Formula & Symmetry & Theory & Remark & Result \\
\hline
K$_{2}$Ca$_{2}$Si$_{2}$O$_{7}$ & P$\bar{3}$1m & HSE06 hybrid DFT & - & calculated lowest direct bandgap 6.81 eV \\
Bi6NpO12 & R-3 & r2SCAN meta-GGA & the magnetic order is undecided & max. atomic moment 1.03 Bohr magnetons; magnetization 0.04 T; magnetic energy difference ΔE = E$_{other}$ − E$_{FM}$ (lowest-energy other order) 0.0 meV per magnetic atom \\